First-principles data

LDA predicts that ordered CdS0.75Te0.25 [Pm] (remark: doubtful: the gap is so narrow that the bands may be inverted) has a hole effective mass (harmonic mean over directions) of 0.179 m0.

r²SCAN predicts that Ga5PAs3Sb [Imm2] (remark: doubtful) has a hole effective mass (harmonic mean over directions) of 0.124 m0.

PBEsol gives HfZr2O6 [P-31m] a hole effective mass (harmonic mean over directions) of 1.048 m0, a shear modulus (VRH average) of 102.5 GPa, a Young's modulus (Voigt–Reuss–Hill average) of 263.4 GPa, a second-order elastic constant C11 of 371.0 GPa and a second-order elastic constant C12 of 174.7 GPa.

r²SCAN gives Ag2CdGeSe4 [I-4] a hole effective mass (harmonic mean over directions) of 0.251 m0.